Simulation summary

When Sc3Ru3Ge2B (P-62m) is calculated with r2SCAN, the real part of the dielectric function at 633 nm is 3.9 and the absorptive part ε2 of the complex permittivity for 633 nm light is 24. We ran r2SCAN on CrGaAl (P42/mmc) and found that its real part of the dielectric function at 633 nm is 20 and its absorptive part ε2 of the complex permittivity for 633 nm light is 13. When orthorhombic LaCu10In (Pmmm) is calculated with r2SCAN, the real part of the dielectric function at 633 nm is -12 and the absorptive part ε2 of the complex permittivity for 633 nm light is 15. When tetragonal LaPtZnGe2 (P4/nmm) is calculated with r2SCAN, the real part of the dielectric function at 633 nm is 4.1 and the absorptive part ε2 of the complex permittivity for 633 nm light is 19. When cubic YCoZn4 (F-43m) is calculated with r2SCAN, the real part of the dielectric function at 633 nm is 4.6 and the absorptive part ε2 of the complex permittivity for 633 nm light is 31. When Ni3Au2In2 (R-3m) is calculated with r2SCAN, the real part of the dielectric function at 633 nm is -5.5 and the absorptive part ε2 of the complex permittivity for 633 nm light is 12. We ran r2SCAN on triclinic Pd4Cu5Al (P-1) and found that its real part of the dielectric function at 633 nm is -10 and its absorptive part ε2 of the complex permittivity for 633 nm light is 19. When tetragonal ScCu5Ga2 (P4/mmm) is calculated with r2SCAN, the real part of the dielectric function at 633 nm is -6.6 and the absorptive part ε2 of the complex permittivity for 633 nm light is 12. When tetragonal MoRh4Zn3 (P4/mmm) is calculated with r2SCAN, the real part of the dielectric function at 633 nm is 12 and the absorptive part ε2 of the complex permittivity for 633 nm light is 34. When tetragonal ScMnCu4Ga2 (P4/mmm) is calculated with r2SCAN, the real part of the dielectric function at 633 nm is -5.0 and the absorptive part ε2 of the complex permittivity for 633 nm light is 16. We ran r2SCAN on tetragonal La2Pd4Sn3Bi (P-4m2) and found that its real part of the dielectric function at 633 nm is -4.7 and its absorptive part ε2 of the complex permittivity for 633 nm light is 13. We ran r2SCAN on tetragonal Ti2CrCoRh2Al2 (P-4m2) and found that its real part of the dielectric function at 633 nm is 15 and its absorptive part ε2 of the complex permittivity for 633 nm light is 24. We ran r2SCAN on tetragonal Hf2Pd3Zn (P4mm) and found that its real part of the dielectric function at 633 nm is 8.0 and its absorptive part ε2 of the complex permittivity for 633 nm light is 14. We ran r2SCAN on rhombohedral Sc3Ni8Sn (R3m) and found that its real part of the dielectric function at 633 nm is -4.6 and its absorptive part ε2 of the complex permittivity for 633 nm light is 20. We ran r2SCAN on hexagonal LaZn2 (P6_3/mmc) and found that its real part of the dielectric function at 633 nm is -13 and its absorptive part ε2 of the complex permittivity for 633 nm light is 33. When monoclinic MgRh4Ir3 (C2/m) is calculated with r2SCAN, the real part of the dielectric function at 633 nm is -28 and the absorptive part ε2 of the complex permittivity for 633 nm light is 32. We ran r2SCAN on trigonal Li9Al4Sn5 (P-3m1) and found that its real part of the dielectric function at 633 nm is 7.9 and its absorptive part ε2 of the complex permittivity for 633 nm light is 24. We ran r2SCAN on hexagonal Cu3Zn4 (P6_3/m) and found that its real part of the dielectric function at 633 nm is -16 and its absorptive part ε2 of the complex permittivity for 633 nm light is 5.2. We ran r2SCAN on rhombohedral Pd6PtGe2 (R-3m) and found that its real part of the dielectric function at 633 nm is -7.9 and its absorptive part ε2 of the complex permittivity for 633 nm light is 22. We ran r2SCAN on monoclinic TaRhSi (P2_1/m) and found that its real part of the dielectric function at 633 nm is 11 and its absorptive part ε2 of the complex permittivity for 633 nm light is 29. When tetragonal Ca4AgSn3 (P4/mmm) is calculated with r2SCAN, the real part of the dielectric function at 633 nm is -6.2 and the absorptive part ε2 of the complex permittivity for 633 nm light is 15. When Y2Cu3Au (Imm2) is calculated with r2SCAN, the real part of the dielectric function at 633 nm is -11 and the absorptive part ε2 of the complex permittivity for 633 nm light is 13. We ran r2SCAN on monoclinic Sr3Pt2Ge4 (C2/m) and found that its real part of the dielectric function at 633 nm is 4.4 and its absorptive part ε2 of the complex permittivity for 633 nm light is 13. When tetragonal Ca2RuIr3Si4 (P-4m2) is calculated with r2SCAN, the real part of the dielectric function at 633 nm is -1.9 and the absorptive part ε2 of the complex permittivity for 633 nm light is 19. We ran r2SCAN on orthorhombic Ir2In2Ga (Immm) and found that its real part of the dielectric function at 633 nm is -3.6 and its absorptive part ε2 of the complex permittivity for 633 nm light is 8.6. When monoclinic PdSbSe3 (P2_1/m) is calculated with r2SCAN+rVV10, the real part of the dielectric function at 633 nm is 3.9 and the absorptive part ε2 of the complex permittivity for 633 nm light is 23. We ran r2SCAN on hexagonal SrZn2 (P6_3/mmc) and found that its real part of the dielectric function at 633 nm is -3.5 and its absorptive part ε2 of the complex permittivity for 633 nm light is 21. We ran r2SCAN on monoclinic PdPtSn2 (P2_1/m) and found that its real part of the dielectric function at 633 nm is -11 and its absorptive part ε2 of the complex permittivity for 633 nm light is 17. When orthorhombic Sc2InAl (Pmmm) is calculated with r2SCAN, the real part of the dielectric function at 633 nm is 1.9 and the absorptive part ε2 of the complex permittivity for 633 nm light is 17. We ran r2SCAN on WMo4Al (C2/m) and found that its real part of the dielectric function at 633 nm is 7.6 and its absorptive part ε2 of the complex permittivity for 633 nm light is 34. When tetragonal Sc2Rh4Ir2B (I4/mmm) is calculated with r2SCAN, the real part of the dielectric function at 633 nm is 1.2 and the absorptive part ε2 of the complex permittivity for 633 nm light is 15. When MgTiIr2 (P4/mmm) is calculated with r2SCAN, the real part of the dielectric function at 633 nm is 9.1 and the absorptive part ε2 of the complex permittivity for 633 nm light is 30.